crystal, symmetry, case, functional, remark, result
In₃GaTe₂Se₂, -, 2D form, HSE, doubtful: it includes the strain energy of another functional's geometry, alloy formation energy referenced to the corresponding In₃GaSe₄ and In₃GaTe₄ sheets 16.15 meV atom⁻¹
inverse perovskite Ti₃InN, -, "Si substitutional on Ti, 1-in-24 replacement", r2SCAN+rVV10, "doubtful: the moment doesn't fit the electron count, so bands are partly filled on this k-mesh", cell spin magnetic moment 7.261 μ_B; maximum site-projected spin moment 0.482 μ_B
CaNiO₃, R3̄c, -, GGA-PBEsol, -, bulk elastic modulus 178 GPa
Ga5AlN2P4, Cm, "neutral P-on-Ga antisite (site 5 of 5), 36-atom cell, from the pure elements", HSE, doubtful: it includes the strain energy of another functional's geometry, formation energy 2.47 eV
NbW₃Mo₂, P4/mmm, "neutral W-site vacancy (next to 4 Mo and 4 W), relative to the pure elements, supercell of 24 atoms", GGA-PBEsol, -, formation energy 4.22 eV
PdAg3, Pmmn, "(100) surface, 9.3 Å film", HSE, -, electron work function 4.47 eV
SrMg2Ag4, I4/mmm, "(100) surface, 3.6 Å film", HISS, doubtful: it includes the strain energy of another functional's geometry, E_surf 0.89 J/m2
BaSi₂(101̄1), P6/mmm, slab thickness = 14.5 Å, DFT-LDA, doubtful: it includes the strain energy of another functional's geometry, E_surf 0.56 J/m2
La₈P₄S₃, C2/m, -, HSEsol, -, calculated Eg 0.00 eV
Zr2PtSi2Ge, Pmn21, "(100) surface, 8.1 Å film", r2SCAN+SOC, -, electron work function 4.15 eV
UIr₂Ge₂, P4/nmm, -, GGA-PBEsol, not the ground state, DOS near EF (about ±0.2 eV) 1.825 states/eV per atom; electron spin polarization in an energy window around EF 61.99 %; maximum site-projected spin moment 1.532 μ_B
Ti2V3Fe, R-3m, "Mn substituting for Ti, 1 in 8", r²SCAN, doubtful, cell spin magnetic moment 0.920 μ_B
Ge2Si5C, Cm, "B substituting for Si (site 4 of 5), 1 in 30", r²SCAN, -, DOS near EF (about ±0.4 eV) 0.093 states/eV per atom
BaIn3Bi2, C2/m, "(110) surface, 15.9 Å film", GGA-PBEsol, -, E_surf 0.42 J/m2
Mg₂InCr₃S₈, R3̄m, "Cu substitutional on Mg, 1-in-4 replacement", PBEsol+DMFT, not the ground state, maximum dynamically screened moment of a d shell in the paramagnetic state 3.130 μ_B; largest equal-time local magnetic moment of any d shell 3.337 μ_B
Hf₃ZrTi₄Pd₄, I4mm, -, r²SCAN, -, density 9.718 g cm⁻³; mean nearest-neighbour distance 2.804 Å; unit cell dimension a 4.493 Å; unit-cell parameter c 21.05 Å; average distance from Zr to its 14 nearest neighbors 3.083 Å; average distance from Hf to its 14 nearest neighbors 3.068 Å
Ti₃Si₅Ge, C2, -, PET-MAD-S 1.6 (machine-learned potential), -, "speed of sound (shear waves, polycrystal) 4.766 km/s; θD from the mean sound velocity 646.1 K"
HfNi₂Si₂, I4/mmm, "Pb substitutional on Ni, Pb doping level: 25%", r²SCAN, -, unit cell dimension a 3.785 Å; unit-cell parameter c 10.46 Å; average nearest-neighbor distance at the 4-coordinate dopant site 2.614 Å; relative change in volume per atom 12.29 %
CdIn₂O₄, I4₁/amd, "W substitutional on Cd, 1-in-4 replacement", GGA-PBEsol, doubtful, cell spin magnetic moment 0.441 μ_B
AuNiBi, F-43m, "Al substituting for Ni, 1 in 8", r²SCAN, doubtful, substitutional energy -0.08 eV
Ti2Cu3Al, Cmmm, -, r²SCAN, -, magnetic moment 0.29 Bohr magnetons per atom
CoAl₃, Cmcm, "neutral B interstitial defect, 24-atom supercell", r²SCAN, -, DOS near EF (about ±0.4 eV) 0.325 states/eV per atom
SrMg₂PtSi(100), I4mm, slab thickness = 11.0 Å, GGA-PBEsol, -, electron work function 3.70 eV
Y₂ZnIn, Fm3̄m, -, GGA-PBEsol, -, DOS near EF (about ±0.4 eV) 0.696 states/eV per atom